Calculated properties

With r2SCAN+rVV10, we obtain for the (0001) surface of K2NbF6 (space group P-3m1) an ionization energy (IE) calculated with a semilocal XC functional of 3.25 eV and a χ (semilocal DFT) of 2.33 eV. With PBEsol, we obtain for the (001) surface of TiPd2 (space group I4/mmm) a surface energy per unit area of 1.92 J/m². With r2SCAN, we obtain for hexagonal Y2Pt3Cu(10-13) surface (space group P63/mmc) a surface energy per unit area of 1.57 J/m². Calculations on tetragonal Mg8Al (space group I4/mmm) with r2SCAN+rVV10 yield a theoretical band gap of 0.00 eV. With r2SCAN+rVV10, we obtain for tetragonal Ba3Hf2O7 (space group I4/mmm) a modulus of rigidity (G) of 76 GPa and a modulus of elasticity in tension of 193 GPa. With r2SCAN+D4, we obtain for orthorhombic ordered GeTe0.5Se0.5 (space group Pmc21) a modulus of rigidity (G) of 16 GPa and a modulus of elasticity in tension of 39 GPa. With a search for surface states (r2SCAN), we obtain for cubic perovskite strontium metasilicate (face: (1 0 0)) a theoretical energy by which filled surface states extend into the bandgap of 1.24 eV. Calculations on orthorhombic Bi(SO4)F3 (space group P212121) with HSE06+D3 yield a volume per atom of 14.4 Å3/atom. Calculations on triclinic AuGe15Te8Se8 (space group P1) with r2SCAN yield a modulus of rigidity (G) of 17 GPa and a modulus of elasticity in tension of 41 GPa. With r2SCAN, we obtain for orthorhombic K2Pd3P2 (space group Cmcm) a mass density of 4.54 g cm⁻³, a formation energy ΔEcp relative to the most competing phases of 82 meV atom⁻¹, an E_coh of 3.43 eV per atom and a Fermi-level density of states of 0.39 per eV per atom. Calculations on monoclinic SrLaMnNbO6 (space group Pc) with r2SCAN yield a net magnetization of 0.00 Bohr magnetons per atom. Calculations on an interstitial B atom in tetragonal MgIn2GeN4 (space group I-42m) with r2SCAN (remark: may include the filling of a band, with the framework broken) yield a single-atom boron binding energy in the host of -2.70 eV.